{"compound": "the reaction W(cyclo[CCHCHCHCHCH])(C6H6)* → W(C6H6)* + cyclo[CCHCHCHCHCH]* on Si-terminated tetragonal WSi2(112)", "method": "harmonic transition-state theory on optB88-vdW//rev-vdW-DF2", "remark": "the same calculation in rev-vdW-DF2 missed its lab check on barriers", "log10 k_f(200 °C) in s⁻¹": 11.1, "log10 k_f(300 °C) in s⁻¹": 11.5, "log10 k_f(400 °C) in s⁻¹": 11.7, "log10 k_b (s⁻¹ per site, unit coverages) at 300 °C": -2.2}
{"compound": "gaseous TaCl(OMe)⁺", "system": "triplet, cation of: chloro(methoxo)tantalum", "method": "ωB97X-D3(BJ)", "Hirshfeld charge of the tantalum atom [e]": 0.94, "Hirshfeld charge of the chlorine atom [e]": -0.02, "q_Hirshfeld(OMe) [e]": 0.09, "Ta Hirshfeld spin population": 1.93, "Cl Hirshfeld spin population": 0.05, "OCH3 group spin population (Hirshfeld)": 0.02}
{"compound": "Cu", "space_group": "Fm-3m", "system": "substitutional silver dopant", "method": "RPBE + defect scattering theory", "residual resistivity increase per at.% of defects, dilute limit [μΩ cm per at.%]": 0.096}
{"compound": "perovskite SrTiO3", "system": "(001) film clamped to the lattice of SrMoO3, space group Ima2", "method": "r²SCAN+rVV10", "remark": "not checked against measurements", "E(strained) − E(stress-free) [meV per formula unit]": 23.0, "mean in-plane stress (positive for tension) [GPa]": 3.7, "biaxial strain (positive = tensile) [%]": 1.63}
{"compound": "gaseous Hf(C2H5)F3", "method": "ωB97X-D3(BJ)", "molecular dipole moment [D]": 1.25}
{"compound": "α-cristobalite SiO2(101) with 4.9 single silanols per nm²", "system": "Hf atom (in C6H20HfN3O3Zr; bonded to 3 O, and to 2 O of the surface) of the adsorbed product of the step Hf-O-H* + Zr(NMe2)4 → Hf-O-Zr(NMe2)3* + HNMe2 (earlier: HfCl4 binds at O-H and loses Cl as HCl, then H2O replaces the grafted group's Cl with OH, releasing HCl (three times)), coverage 0.61 per nm²", "method": "r²SCAN ΔSCF on r²SCAN+rVV10 geometries", "remark": "not checked against measurements; the product may have lower forms; less sure for a transition metal in a compound", "initial-state term of ΔE_B(Hf 4f7/2) relative to Hf attached to 4 Cl in HfCl4 gas [eV]": -1.42}
{"compound": "Nb", "space_group": "Im-3m", "system": "freestanding [110]-oriented nanowire, 0.83 nm in diameter,, 14-atom repeat unit", "method": "r2SCAN meta-GGA", "remark": "magnetic here, unlike the bulk, perhaps spuriously; functionals differ widely on its moments", "electronic density of states at the Fermi energy, N(E_F) [states/(eV atom)]": 0.721}
{"compound": "amorphous In-Zn oxide (In:Zn = 1:2)", "system": "O atom (bonded to 4 Zn; 3.73 Å from the defect) at an O vacancy (charge 0; the missing O was bonded to 1 In and 3 Zn; nearest metals In at 1.3 Å, Zn at 1.7 Å, Zn at 2.4 Å, Zn at 2.6 Å and Zn at 3.5 Å)", "method": "r2SCAN meta-GGA", "remark": "such values missed their lab check; a learned potential made the glass", "C_Q (e²qQ/h) of ¹⁷O [MHz]": 3.16, "asymmetry parameter of the nuclear quadrupole interaction": 0.43}
{"compound": "otherwise H-covered Si(111)", "system": "reaction CH3* + H* → CH4(g) (recombinative desorption) at two neighbouring top atoms (Si-CH3 and Si-H), 1.15 nm² cell", "method": "r²SCAN+rVV10", "remark": "a state with two lone dangling bonds may have a lower, spin-polarized form", "zero-point correction to the reaction energy (to the separated products) [eV]": 0.00}
{"compound": "180° domain wall on the (11-20) plane in wurtzite Zn0.833Mg0.167O", "system": "a-plane (armchair) inversion domain boundary, one random occupation of 240 lattice sites", "method": "r²SCAN+rVV10", "remark": "not checked against measurements", "domain wall energy per unit area [mJ/m²]": 205, "mean barrier for sideways motion of the flat domain wall by one step [mJ/m²]": 126}
{"compound": "Si3N4 (amorphous, surface NH2: 4.3 nm⁻², surface NH: 4.3 nm⁻²)", "system": "etch step (*N)3Si(NH2) + H2O(g) → (*N)3Si(OH) + NH3(g) (H2O replacing NH2), initial coordination shell of the reacting Si: 4 N at 1.73, 1.73, 1.79 and 1.79 Å, scissile bond 1.73 Å, supercell area 1.16 nm²", "method": "HSE06-D3(BJ)//r²SCAN+rVV10", "remark": "not checked against measurements; its edge-sharing tetrahedra may be unusually reactive; one patch of a glass that a learned potential made; one site of one small amorphous model; the surface is metastable, as it has a lower form", "overall reaction energy (isolated reactants to isolated products) [eV]": -0.50, "E(adsorbed products) − E(separated reactants) [eV]": -0.84, "energy required to desorb the volatile reaction product [eV]": 0.34}
{"compound": "H-terminated Ge(110) (one H per surface Ge atom)", "system": "etch step (*Ge)(*GeH)2GeH + HCl(g) → (*Ge)(*GeH)GeHCl + *GeH2 (HCl breaking the Ge-Ge chain bond), lateral cell size: 1.36 nm²", "method": "r²SCAN+rVV10", "remark": "not checked against measurements", "reactant adsorption energy (negative if bound) [eV]": -0.15, "E(product) − E(separated reactants) [eV]": 0.40}
{"compound": "amorphous indium zinc oxide with an atomic In:Zn ratio of 1:3", "system": "13 O atoms (those within 4 Å of the defect) at an O vacancy holding one H (charge +1; as H on metal; the missing O was bonded to 1 In and 3 Zn; nearest metals Zn at 1.9 Å, In at 2.1 Å, Zn at 2.3 Å, Zn at 2.8 Å and Zn at 3.2 Å)", "method": "r2SCAN meta-GGA", "remark": "not checked against measurements; a learned potential made the glass; without the cell's charged background, about 0.2 eV higher per unit of positive charge", "mean initial-state ΔE_B(O 1s) relative to the same atoms with no defect [eV]": 0.08}
{"compound": "an O vacancy near the interface of amorphous HfO2 on amorphous InGaZnO4", "system": "2.7 Å into the amorphous InGaZnO4 from interface 1, at a site bonded to 1 Ga + 1 In + 1 Zn, Fermi level at the VBM of amorphous InGaZnO4, against O2 molecules", "method": "HSE06 hybrid DFT", "remark": "one site in one model; a lower structure may be missing; not checked against measurements", "formation energy for a defect charge of +2 [eV]": -2.45}
{"compound": "the gas-phase reaction SiH(CH3)3 → SiH(CH3)2 + CH3", "method": "a collision-limit estimate on ωB97M-V//PBE0-D3(BJ) with Lindemann falloff", "remark": "not checked against measurements", "lg(k_upper / s⁻¹) at 300 °C, 100 Pa of N2": -16.6}
{"compound": "transition state of the gas-phase abstraction Pt(CH3)2(cod) + H → Pt(CH2)(CH3)(cod) + H2", "system": "doublet path; cod: 1,5-cyclooctadiene", "method": "ωB97X-D3(BJ)", "absolute value of the imaginary frequency [cm-1]": 1440, "sum of Hirshfeld charges on the atoms of the first reactant [e]": 0.06, "net spin population (α − β) on the first reactant moiety": 0.57}
{"compound": "aqueous conversion of [CrF2(H2O)3] (square pyramidal, quintet) to [CrF2(H2O)4] (octahedral, quintet)", "system": "balancing H2O in the liquid state", "method": "ωB97M-V/SMD//B3LYP-D4 with 12 explicit outer waters and a learned potential's vibrations", "remark": "not checked against measurements; unsure by about 10 kJ/mol", "standard free energy change ΔG° at 25 °C [kJ mol⁻¹]": 5.0}
{"compound": "carbon-doped oxide (SiCOH) with two CH3 for every three Si (amorphous Si27C18O45H54 model)", "system": "reaction Si-O + HCl → Si-Cl + H-O of one molecule with one Si-O bond, representative scissile bond of 1.62 Å, attacked Si center 4-fold coordinated by O, departing O 2-fold by Si with a bond angle of 139°", "method": "r²SCAN+rVV10", "remark": "the glass is a bond-switching model; rough, as the saddle's unstable mode wasn't resolved", "zero-point energy correction to the transition-state energy relative to the free gas and the empty glass [eV]": 0.10}
{"compound": "gas-phase dissociative electron attachment e⁻ + Mo(NtBu)2(NMe2) → Mo(NtBu)2 + NMe2⁻", "method": "B2GP-PLYP-D3(BJ)//ωB97X-D3(BJ)", "remark": "not checked against measurements; a ground state's spin is unsure", "E_th (thermochemical, 0 K) [eV]": 3.38}
{"compound": "Ti(NMe2)4 adsorbed on Si0.5Ge0.5(100)-(2×1), with one Cl on each dimer atom", "system": "adsorbed as the whole molecule, 0.82 per square nanometre", "method": "r²SCAN+rVV10", "remark": "the gap nearly closes, so it's sensitive to the cell and method; one random arrangement of the alloy; at best metastable, as a reacted form is lower in r2SCAN+rVV10", "E_def(surface) [eV]": 0.00, "adsorbate preparation energy [eV]": 0.02, "interaction term of the adsorption energy, with adsorbate and surface in their deformed geometries [eV]": -0.61, "nonlocal dispersion contribution to the adsorption energy [eV]": -0.45}
{"compound": "aqueous-phase reaction C4H6O4 = C4H5O4⁻ + H⁺", "system": "ligand, in any protonation state: succinate", "method": "PBE0-D3(BJ)/SMD//B3LYP-D4 with no outer waters and a literature proton hydration energy", "remark": "the same calculation in ωB97M-V/SMD missed its lab check; the method's mean absolute error on like measurements is 3.8 log units", "ionisation constant pKa at 25 °C": 8.2}
{"compound": "bulk InF3", "space_group": "R-3c", "system": "etch reaction InF3(s) + 3 CH3OH(g) → In(OCH3)3(g) + 3 HF(g)", "method": "r²SCAN+rVV10", "overall reaction energy per atom removed [eV]": 4.73}
{"compound": "amorphous Al2O3 with 7.2 OH per nm²", "system": "reaction O-H* + Ru(tmm)(CO)3 → O-Ru(CO)3(tmm·H)* (Ru(tmm)(CO)3 = tricarbonyl(trimethylenemethane)ruthenium), 1.11 nm² cell, gas at 10 Pa", "method": "transition-state theory on optB88-vdW//r²SCAN+rVV10", "remark": "r2SCAN+rVV10 missed its lab check on sticking probabilities; a lower path may exist; one patch of a glass that a learned potential made; the slab has a lower form; with estimated vibrations", "log10 of the surface reaction rate constant relative to the adsorbed state, k in s⁻¹, T = 250 °C": 3.4}
{"compound": "bilayer of GaSe-type Ga2SSe (Se-Ga-Ga-S from the bottom) on H-MoTe2 in AbA CaaC stacking", "system": "stacking written from the bottom layer up, anion sites capitalized, lattice mismatch fully accommodated by strain", "method": "rev-vdW-DF2", "remark": "not checked against measurements", "electrostatic potential difference (vacuum above minus vacuum below) [mV]": -172.2, "rigid-layer shear (C) mode frequency [cm-1]": 13.2, "rigid-layer LBM frequency [cm-1]": 24.9}
{"compound": "InGaZnO4 quenched into the amorphous state at 270 K ps⁻¹", "system": "O atom (bonded to 1 In, 1 Ga and 2 Zn; 3.41 Å from the defect) at interstitial H (charge -1; as H on metal; nearest metals Zn at 1.7 Å, In at 1.8 Å, Ga at 2.5 Å, Zn at 3.3 Å and Zn at 3.3 Å)", "method": "r2SCAN meta-GGA", "remark": "such values missed their lab check; a learned potential made the glass; usually not the lowest form at this charge", "C_Q (e²qQ/h) of ¹⁷O [MHz]": -3.84, "asymmetry parameter of the nuclear quadrupole interaction": 0.32}
{"compound": "anatase polymorph of TiO2 with 1 O-site vacancy and substitution of 1 Ti by Be per 12 formula units", "system": "Cm symmetry, lowest in energy of the configurations tested, zero-stress cell, axes as in ideal anatase (a ≤ b), single domain at constant strain and 0 K", "method": "GGA-PBEsol", "remark": "the same calculation in r2SCAN+rVV10 missed its lab check", "dielectric constant along a between fields of ±1 MV/cm": 48.1, "field-induced polarization along a at 1 MV/cm [μC cm⁻²]": 4.17, "energy-storage density W at E = 1 MV/cm (E ∥ a) [J/cm³]": 2.06}
{"compound": "amorphous Ga2O3", "system": "Ga atom (neighbours O at 1.85, 1.91, 1.93 and 2.06 Å; H at 1.63 Å; nearest metal Ga at 2.92 Å; 1.63 Å from the defect) at an O vacancy holding two H (charge +2; as one H on metal and a hydroxyl; the missing O was bonded to 3 Ga; nearest metals Ga at 1.8 Å, Ga at 1.9 Å, Ga at 2.2 Å, Ga at 2.8 Å and Ga at 2.9 Å)", "method": "HSE06 on r²SCAN geometries", "remark": "such values missed their lab check; a learned potential made the glass", "nuclear quadrupole coupling constant C_Q of ⁷¹Ga [MHz]": -11.7, "asymmetry parameter of the nuclear quadrupole interaction": 0.46}
{"compound": "4H-SiC", "space_group": "P63mc", "system": "interstitial P, with the pure elements as reservoirs", "method": "HSE06 hybrid DFT", "remark": "a lower state may be missing; not checked against measurements", "formation energy (E_F = E_g/2) [eV]": 8.53, "favoured charge state with the Fermi energy at the middle of the band gap [e]": 1, "formation energy at the VBM for charge state +3 [eV]": 4.91, "formation energy at the VBM for charge state +1 [eV]": 6.96, "formation energy at the VBM for charge state -1 [eV]": 11.38}
{"compound": "antipolar orthorhombic (Pbca) HfO2 with Si on 3.12% of the cation sites and uncompensated vacancies on 1.56% of the O sites", "system": "stress-free, one quasi-random Hf31SiO63 cell", "method": "GGA-PBEsol", "remark": "not checked against measurements", "shortest axis of the pseudocubic unit cell [Å]": 4.985, "intermediate pseudocubic lattice constant [Å]": 5.056, "longest pseudocubic lattice constant [Å]": 5.222}
{"compound": "(111)-oriented TiN terminated by a full monolayer of NH instead of the next plane of nitrogen", "system": "(dimethylamino)trimethylsilane adsorbed, 0.93 nm² periodic slab model", "method": "rev-vdW-DF2//r²SCAN+rVV10", "remark": "not checked against measurements", "E_ads of the molecule (negative = bound) [eV]": -0.58}
{"compound": "monoclinic HfO2", "space_group": "P21/c", "system": "interstitial Mo, in the growth that favours it most, with chemical potentials relative to the elements of 0 eV for Mo", "method": "r²SCAN with HSE06 band edges", "remark": "a lower state may be missing; not checked against measurements", "formation energy at the VBM for charge state +2 [eV]": -1.48, "formation energy at the VBM for charge state +1 [eV]": 1.94, "formation energy at the VBM for charge state 0 [eV]": 6.21, "formation energy (E_F = E_g/2) [eV]": 4.20}
{"compound": "a-In–Ga–Zn–O with cation ratio In:Ga:Zn = 1:1:2", "system": "Ga atom (bonded to 5 O at 1.83 to 2.25 Å), quenched structure 3, no defects", "method": "LAK on r²SCAN geometries", "remark": "such values missed their lab check; a learned potential made the glass", "nuclear quadrupole coupling constant C_Q of ⁷¹Ga [MHz]": 26.7}